Simulation summary

1. ordered Hf0.5Ti0.5SeTe (space group #10), point defect Br_Se, 1 in 8: PBE+D3(BJ) energy of substitution -0.32 eV
2. LiTi3S6 (space group #164), point defect Hf_Ti (site 2 of 2), 1 in 9: r2SCAN (remark: doubtful) average DOS within approximately ±0.4 eV of the Fermi level 0.338 states/eV per atom
3. EuGe2-type CaSi2, (11-20)-oriented surface, 11.6 Å film: PBEsol vacuum work function 3.99 eV
4. HgGeBr6, sheet: HSE06@PBE calculated bandgap energy 2.48 eV